Within ωB97M-V/C-PCM//B3LYP-D4, Si–Si oxidation by HO2⁻(aq) in silicon modeled as the SiH2(OH)-SiF3 cluster (3 extra explicit H2O, [etchant] = 1 M, multistep oxidation, not the lowest path found) (remark: this method missed its lab check) is found to have a largest free energy barrier at 25 °C measured from the reactants or any preceding minimum of 37.8 kJ mol⁻¹. an anatase cell of 8 TiO2 units in which gallium replaces 2 of the titanium atoms and chlorine replaces 2 of the oxygen atoms (lowest in energy of the arrangements tried, cell shape and volume relaxed, space group P21) was studied in HSE06 on r2SCAN+rVV10 geometries (remark: not checked against measurements; the anatase cell is probably only metastable), where its calculated band-gap energy equals 3.7 eV. Within r2SCAN+rVV10//rev-vdW-DF2, the breakup of surface-bound COH into an adsorbed CO fragment and one hydrogen adatom on the scandium/silicon-terminated (010) face of ScSi (c the shortest axis, b the longest) (remark: not checked against measurements; the program warned about an electronic state) is found to have a reaction energy with each species adsorbed separately of -1.42 eV. the reaction H2* → 2 H* on Ru(0001) was studied in r2SCAN+rVV10//rev-vdW-DF2 (remark: not checked against measurements), where its reaction energy with each species adsorbed separately equals -0.77 eV.